First-principles data

We ran LC-ωPBE-D3(BJ)/SMD//B3LYP-D4 on the aqueous cleavage of the Si-Cl bond of Si(SiH3)3-Cl (a cluster model of silicon after a halogen's etch) by HO2⁻ (keeping its O-O bond) (3 further explicit waters, etchant at 1 mol/L, an alternative to the lowest path found, associative path) (remark: this method missed its lab check; rough, as a constrained structure stands in for a saddle) and found that its Gibbs free energy barrier at 25 °C (largest rise from the reactants or any preceding minimum) is 40.5 kJ/mol.

We ran PBE0-D3(BJ)/SMD//B3LYP-D4 on NH₃-induced splitting of Ge(SiH₃)(OH)₂-SiH₃ (SiGe model cluster) at its Ge–Si bond under aqueous conditions (3 added explicit waters, c(etchant) = 1 mol/L, associative path instead of the lowest path located) (remark: this method missed its lab check; ωB97M-V's barriers for Ge and SiGe are far above those from measured etch rates) and found that its Gibbs free energy barrier at 25 °C (largest rise from the reactants or any preceding minimum) is 137.1 kJ/mol.

We ran ωB97M-V/C-PCM//B3LYP-D4 on the reaction in water of the H₂PO₄⁻ anion with the silicon nitride model compound SiF₃-N(SiH₃)₂ to break the Si–N bond (etchant conc. 1 M, 3 added explicit waters, 2nd alternate to the lowest path located, associative type) (remark: this method missed its lab check; ωB97M-V's Si-N barriers are far below those from measured etch rates) and found that its Gibbs free energy barrier at 25 °C (largest rise from the reactants or any preceding minimum) is 50.9 kJ/mol.

When the aqueous cleavage of the Si-F bond of Si(OSiH3)3-F (a cluster model of fluorinated SiO2) by HO2⁻ (keeping its O-O bond) (1 M etchant, 3 more waters treated explicitly, associative channel) is calculated with LC-ωPBE-D3(BJ)/SMD//B3LYP-D4 (remark: this method missed its lab check), the Gibbs free energy barrier at 25 °C (largest rise from the reactants or any preceding minimum) is 32.0 kJ/mol and the log10(k_Eyring/s⁻¹) per bond at 25 °C with 1 mol/L etchant is 7.2.

When HF-induced splitting of Ge(OGeH₃)(OH)₂-OGeH₃ (GeO₂ model cluster) at its Ge–O bond under aqueous conditions (1 M etchant, 3 more waters treated explicitly, associative channel) is calculated with ωB97M-V/SMD//B3LYP-D4 (remark: this method missed its lab check), the Gibbs free energy barrier at 25 °C (largest rise from the reactants or any preceding minimum) is 42.2 kJ/mol, the log10(k_Eyring/s⁻¹) per bond at 25 °C with 1 mol/L etchant is 5.4 and the log10 k_Eyring (second order, per bond, k in L mol⁻¹ s⁻¹, dilute limit, 25 °C) is 5.4.

When the aqueous cleavage of the Si-Sb bond of SiH2(OH)-SbH2 (a cluster model of antimony-doped silicon) by F⁻ (3 further explicit waters, etchant at 1 mol/L, associative path) is calculated with r2SCAN-D4/SMD//B3LYP-D4 (remark: this method missed its lab check), the Gibbs free energy barrier at 25 °C (largest rise from the reactants or any preceding minimum) is 41.8 kJ/mol and the log10(k_Eyring/s⁻¹) per bond at 25 °C with 1 mol/L etchant is 5.5.

When the aqueous cleavage of the Si-Si bond of Si(BH3⁻)(SiH3)(OH)-SiH3 (a cluster model of silicon with boron) by HF (3 added explicit waters, c(etchant) = 1 mol/L, associative path instead of the lowest path located) is calculated with PBE0-D3(BJ)/SMD//B3LYP-D4 (remark: this method missed its lab check), the Gibbs free energy barrier at 25 °C (largest rise from the reactants or any preceding minimum) is 104.7 kJ/mol.

We ran PBE0-D3(BJ)/SMD//B3LYP-D4 on the Sn–O bond-breaking reaction between OH⁻ and Sn(OH)₃-OSi(OH)₃ (tin silicate in the cluster approximation) under aqueous conditions (extra explicit H2O: 3, etchant: 1 mol/L, reaction type: hydrolysis) (remark: this method missed its lab check; rough, as its top isn't a saddle; the metal has fewer neighbors than in many solids, so may react far more easily than its film; the metal may hold too few waters; ωB97M-V's barriers on metals are below measured ones; forms with a further bridge, which can be much lower, were left out) and found that its Gibbs free energy barrier at 25 °C (largest rise from the reactants or any preceding minimum) is 29.3 kJ/mol and its log10(k_Eyring/s⁻¹) per bond at 25 °C with 1 mol/L etchant is 7.7.

When the aqueous cleavage of the P-O bond of PO(OH)2-OSi(OH)3 (a cluster model of phosphosilicate glass) by water (helped by H3PO4) (1 M etchant, 3 more waters treated explicitly, associative channel) is calculated with PBE0-D3(BJ)/SMD//B3LYP-D4 (remark: this method missed its lab check), the Gibbs free energy barrier at 25 °C (largest rise from the reactants or any preceding minimum) is 108.5 kJ/mol and the log10(k_Eyring/s⁻¹) per bond at 25 °C with 1 mol/L etchant is -6.2.

We ran r2SCAN-D4/SMD//B3LYP-D4 on the aqueous cleavage of the Si-N bond of Si(OSiH3)2(NH2)-NHSiH3 (a cluster model of silicon oxynitride) by water (helped by H3PO4) (3 further explicit waters, etchant at 1 mol/L, associative path) (remark: this method missed its lab check; probably overstates the barrier, as another protonated group would leave first; ωB97M-V's Si-N barriers are far below those from measured etch rates) and found that its Gibbs free energy barrier at 25 °C (largest rise from the reactants or any preceding minimum) is 35.9 kJ/mol and its log10(k_Eyring/s⁻¹) per bond at 25 °C with 1 mol/L etchant is 6.5.

When the aqueous cleavage of the Si-Sb bond of SiH2(OH)-SbH2 (a cluster model of antimony-doped silicon) by water (direct reaction in pure water with 3 more waters included explicitly, no intermediate adduct) is calculated with DLPNO-CCSD(T)/CBS//B3LYP-D4 plus ωB97M-V/SMD solvation (remark: this method missed its lab check), the Gibbs free energy barrier at 25 °C (largest rise from the reactants or any preceding minimum) is 69.7 kJ/mol and the log10 k (Eyring, per bond, k in s⁻¹, 25 °C, pure water) is 0.6.

When aqueous-phase scission of the germanium–silicon bond in GeH(SiH₃)(OH)-SiH₃ (a molecular model for SiGe) by the F⁻ ion (extra explicit H2O: 3, etchant: 1 mol/L, pathway: direct, no adduct) is calculated with ωB97M-V/C-PCM//B3LYP-D4 (remark: this method missed its lab check; ωB97M-V's barriers for Ge and SiGe are far above those from measured etch rates), the Gibbs free energy barrier at 25 °C (largest rise from the reactants or any preceding minimum) is 130.6 kJ/mol and the log10(k_Eyring/s⁻¹) per bond at 25 °C with 1 mol/L etchant is -10.1.

We ran DLPNO-CCSD(T)/CBS//B3LYP-D4 plus ωB97M-V/SMD solvation on hydrolytic Si–O cleavage facilitated by aqueous F⁻ in a Si(OH)F₂-OSiH₃ cluster representing SiO₂ (1 M etchant, 3 more waters treated explicitly, associative channel) (remark: this method missed its lab check) and found that its maximum Gibbs energy rise from the reactants or any on- or off-path minimum to a later transition state at 25 °C is 63.8 kJ/mol and its log10(k_Eyring/s⁻¹) per bond at 25 °C with 1 mol/L etchant is 1.6.

When the silicon nitride wet-etch step in which aqueous H₃O⁺ breaks the Si-N bond of the model cluster Si(NH₂)(OH)₂-NHSiH₃ by acid hydrolysis (1 M etchant, 3 more waters treated explicitly, associative channel) is calculated with r2SCAN-D4/SMD//B3LYP-D4 (remark: this method missed its lab check; ωB97M-V's Si-N barriers are far below those from measured etch rates), the Gibbs free energy barrier at 25 °C (largest rise from the reactants or any preceding minimum) is 20.6 kJ/mol and the log10(k_Eyring/s⁻¹) per bond at 25 °C with 1 mol/L etchant is 9.2.

We ran r2SCAN-D4/SMD//B3LYP-D4 on the aqueous cleavage of the Si-O bond of Si(OH)2(O⁻)-OSiH3 (a cluster model of SiO2 in an alkali) by H3PO4 (1 M etchant, 3 more waters treated explicitly, associative channel) (remark: this method missed its lab check) and found that its Gibbs free energy barrier at 25 °C (largest rise from the reactants or any preceding minimum) is 63.6 kJ/mol and its log10(k_Eyring/s⁻¹) per bond at 25 °C with 1 mol/L etchant is 1.7.

We ran PBE0-D3(BJ)/SMD//B3LYP-D4 on the aqueous oxidation of the Ga-P bond of GaCl2(H2O)-PH2 (a cluster model of GaP) by Br2 (3 further explicit waters, etchant at 1 mol/L, multistep oxidation) (remark: this method missed its lab check; the metal has fewer neighbors than in many solids, so may react far more easily than its film; the metal may hold too few waters; ωB97M-V's barriers on metals are below measured ones) and found that its Gibbs free energy barrier at 25 °C (largest rise from the reactants or any preceding minimum) is 21.7 kJ/mol and its log10(k_Eyring/s⁻¹) per bond at 25 °C with 1 mol/L etchant is 9.0.

We ran ωB97M-V/C-PCM//B3LYP-D4 on the aqueous oxidation of the Si-Si bond of SiH2(SiH3)-SiH3 (a cluster model of silicon) by HO2⁻ (3 further explicit waters, etchant at 1 mol/L, an alternative to the lowest path found, multistep oxidation) (remark: this method missed its lab check) and found that its Gibbs free energy barrier at 25 °C (largest rise from the reactants or any preceding minimum) is 54.8 kJ/mol.

When the Al–N bond-breaking step in the wet etching of AlN (modeled by the Al(OH)₂(H₂O)-NHAl(OH)₂(H₂O) cluster) by aqueous HO₂⁻ with retention of the etchant's O–O bond (3 additional explicit water molecules, 1 M etchant, pathway in which the metal first binds the incoming group) is calculated with ωB97M-V/SMD//B3LYP-D4 (remark: this method missed its lab check; the metal has fewer neighbors than in many solids, so may react far more easily than its film; the metal may hold too few waters; ωB97M-V's barriers on metals are below measured ones; forms with a further bridge, which can be much lower, were left out), the Gibbs free energy barrier at 25 °C (largest rise from the reactants or any preceding minimum) is 65.3 kJ/mol and the log10(k_Eyring/s⁻¹) per bond at 25 °C with 1 mol/L etchant is 1.4.

When the aqueous cleavage of the Si-O bond of Si(OH)3-OH by HF2⁻ (1 further explicit water, etchant at 1 mol/L, associative path) is calculated with r2SCAN-D4/SMD//B3LYP-D4 (remark: this method missed its lab check; with so few waters the separated reactants lie too high, so the etchant seems too reactive), the Gibbs free energy barrier at 25 °C (largest rise from the reactants or any preceding minimum) is 38.4 kJ/mol and the log10(k_Eyring/s⁻¹) per bond at 25 °C with 1 mol/L etchant is 6.1.

When Ge-Si bond breaking by HF₂⁻(aq) in SiGe modeled as a GeH(SiH₃)(OH)-SiH₃ cluster (1 M etchant, 3 more waters treated explicitly, direct channel with no intermediate adduct, distinct from the lowest-lying path found) is calculated with PBE0-D3(BJ)/SMD//B3LYP-D4 (remark: this method missed its lab check; ωB97M-V's barriers for Ge and SiGe are far above those from measured etch rates), the Gibbs free energy barrier at 25 °C (largest rise from the reactants or any preceding minimum) is 144.8 kJ/mol.

We ran LC-ωPBE-D3(BJ)/SMD//B3LYP-D4 on the reaction in water of the HF₂⁻ anion with the silicon nitride model compound Si(NHSiH₃)₂(NH₂)-NHSiH₃ to break the Si–N bond (1 M etchant, 3 more waters treated explicitly, associative channel) (remark: this method missed its lab check; probably overstates the barrier, as another protonated group would leave first; ωB97M-V's Si-N barriers are far below those from measured etch rates) and found that its Gibbs free energy barrier at 25 °C (largest rise from the reactants or any preceding minimum) is 73.6 kJ/mol and its log10(k_Eyring/s⁻¹) per bond at 25 °C with 1 mol/L etchant is -0.1.

When the aqueous cleavage of the Si-N bond of Si(NH2)2F-NHSiH3 (a cluster model of silicon nitride) by F⁻ (1 further explicit water, etchant at 1 mol/L, associative path) is calculated with r2SCAN-D4/SMD//B3LYP-D4 (remark: this method missed its lab check; with so few waters the separated reactants lie too high, so the etchant seems too reactive; ωB97M-V's Si-N barriers are far below those from measured etch rates), the Gibbs free energy barrier at 25 °C (largest rise from the reactants or any preceding minimum) is 84.6 kJ/mol and the log10(k_Eyring/s⁻¹) per bond at 25 °C with 1 mol/L etchant is -2.0.

We ran ωB97M-V/SMD//B3LYP-D4 on the aqueous cleavage of the Al-O bond of Al(OH)2(H2O)-OSi(OH)3 (a cluster model of a silicate of Al) by HF2⁻ with NH4⁺ (extra explicit H2O: 3, etchant: 1 mol/L, preassociated, pathway: metal binds incoming ligand first) (remark: this method missed its lab check; the metal has fewer neighbors than in many solids, so may react far more easily than its film; the metal may hold too few waters; ωB97M-V's barriers on metals are below measured ones; forms with a further bridge, which can be much lower, were left out) and found that its Gibbs free energy barrier at 25 °C (largest rise from the reactants or any preceding minimum) is 57.6 kJ/mol and its log₁₀(k_TST/s⁻¹) per bond (25 °C, [preassociated etchant] = 1 M) is 2.7.

We ran ωB97M-V/C-PCM//B3LYP-D4 on the aqueous oxidation of the Si-Si bond of Si(SiH3)2(OH)-SiH3 (a cluster model of silicon) by HO2⁻ (2 further explicit waters, etchant at 1 mol/L, multistep oxidation) (remark: this method missed its lab check) and found that its Gibbs free energy barrier at 25 °C (largest rise from the reactants or any preceding minimum) is 22.1 kJ/mol and its log10(k_Eyring/s⁻¹) per bond at 25 °C with 1 mol/L etchant is 8.9.